Simulation summary

[PET-OMat-S (machine-learned potential)] ordered Mg0.5Hg0.5S0.75Se0.25 in P3m1: lowest optical phonon at the zone centre (negative if imaginary) = 23.31 cm⁻¹
[r2SCAN meta-GGA] As2GePb in I-42d (remark: doubtful: differences from other cells or methods may come from unequal k-meshes, smearings or other settings): lowest optical phonon at the zone centre (negative if imaginary) = 38.21 cm⁻¹
[r2SCAN meta-GGA] CuFO2Sr2 in R-3m: lowest optical phonon at the zone centre (negative if imaginary) = 63.31 cm⁻¹
[r2SCAN meta-GGA] ordered Ga0.2Al0.8P0.4As0.6 in I-4m2, +0.75% uniaxial strain along [110]: lowest optical phonon at the zone centre (negative if imaginary) = 78.59 cm⁻¹, mean electronic relative permittivity = 8.292, long-wavelength refractive index (mean over directions) = 2.880
[PET-OMat-S (machine-learned potential)] Ag3Ga in Pm-3m, +0.8% biaxial strain in the (111) plane: lowest optical phonon at the zone centre (negative if imaginary) = 74.49 cm⁻¹
[r2SCAN meta-GGA] Al2As4In4NSb in Pm, +1.5% uniaxial strain along [100]: lowest optical phonon at the zone centre (negative if imaginary) = 37.05 cm⁻¹
[r2SCAN meta-GGA] Ge2SiN4 in Fd-3m, +1% biaxial strain in the (111) plane: lowest optical phonon at the zone centre (negative if imaginary) = 145.5 cm⁻¹, mean lattice thermal conductivity at 300 K = 44.13 W/(m K), lattice thermal conductivity across the c axis at 300 K = 43.58 W/(m K), lattice thermal conductivity along the c axis at 300 K = 45.22 W/(m K), mean lattice thermal conductivity at 300 K with a single isotope of each element = 46.75 W/(m K)
[vdW-DF2] zinc-blende GaSb in F-43m, +6.75% shear strain between [110] and [001]: lowest optical phonon at the zone centre (negative if imaginary) = 175.8 cm⁻¹
[r2SCAN meta-GGA] Cd2SeTe2Zn in I-4m2, +1.2% shear strain between [001] and [100]: lowest optical phonon at the zone centre (negative if imaginary) = 40.63 cm⁻¹
[DFT (PBEsol)] Cs2F4InRb in P2/m: lowest optical phonon at the zone centre (negative if imaginary) = -81.69 cm⁻¹, mean electronic relative permittivity = 2.877, long-wavelength refractive index (mean over directions) = 1.696
[PET-OMat-S (machine-learned potential)] Ni2P2Ti in I4/mmm: lowest optical phonon at the zone centre (negative if imaginary) = 135.5 cm⁻¹
[r2SCAN meta-GGA] tetragonal O4SrW, +1.6% uniaxial strain along [110]: lowest optical phonon at the zone centre (negative if imaginary) = 76.51 cm⁻¹, mean electronic relative permittivity = 3.332, long-wavelength refractive index (mean over directions) = 1.825 [expt.: unstrained O4SrW (I41/a): refractive index = 1.8719 (at 589 nm, along c)]
[PET-OMat-S (machine-learned potential)] BaGa in R-3m, -1.5% uniaxial strain along [11-20]: lowest optical phonon at the zone centre (negative if imaginary) = 38.04 cm⁻¹
[DFT (PBEsol)] TiNb4 in C2/m: lowest optical phonon at the zone centre (negative if imaginary) = 92.28 cm⁻¹
[r2SCAN meta-GGA] In2TlAl2Sb5 in Imm2, at 3 GPa: lowest optical phonon at the zone centre (negative if imaginary) = 19.14 cm⁻¹
[AM05] Nb2O6Pb in C2/m: lowest optical phonon at the zone centre (negative if imaginary) = 60.40 cm⁻¹
[r²SCAN+D3(BJ)] TiF2 in R3m: lowest optical phonon at the zone centre (negative if imaginary) = 314.7 cm⁻¹
[r²SCAN+D3(BJ)-ATM] NaAl2BiO6 in R3: lowest optical phonon at the zone centre (negative if imaginary) = 176.3 cm⁻¹
[DFT (PBEsol)] SrH2PbO2BrCl in Cm, +3% uniaxial strain along [100], other dimensions held: lowest optical phonon at the zone centre (negative if imaginary) = 44.57 cm⁻¹, mean electronic relative permittivity = 3.860, long-wavelength refractive index (mean over directions) = 1.965
[HSE06 hybrid DFT] AlB2-type B2Nb, +1.2% shear strain between [11-20] and [0001]: lowest optical phonon at the zone centre (negative if imaginary) = 428.3 cm⁻¹
[MACE-MPA-0+D3(BJ) (machine-learned potential)] ordered Ga0.75Al0.25As0.5Sb0.5 in Pmm2, -0.8% biaxial strain in the (100) plane: lowest optical phonon at the zone centre (negative if imaginary) = 53.15 cm⁻¹
[DFT-LDA] Cl4HgTi2 in C2/m, at 2 GPa: lowest optical phonon at the zone centre (negative if imaginary) = 23.59 cm⁻¹
[PET-OMat-S+D3(BJ) (machine-learned potential)] NaZnAsO4 in I-4: lowest optical phonon at the zone centre (negative if imaginary) = 141.8 cm⁻¹, mean lattice thermal conductivity at 300 K = 4.145 W/(m K), lattice thermal conductivity across the c axis at 300 K = 4.368 W/(m K), lattice thermal conductivity along the c axis at 300 K = 3.699 W/(m K), mean lattice thermal conductivity at 300 K with a single isotope of each element = 4.161 W/(m K)
[DFT (PBEsol)] AuCl3Li4 in Pm-3m: lowest optical phonon at the zone centre (negative if imaginary) = 15.96 cm⁻¹, mean electronic relative permittivity = 4.207, long-wavelength refractive index (mean over directions) = 2.051, birefringence (extraordinary less ordinary index) = 0.000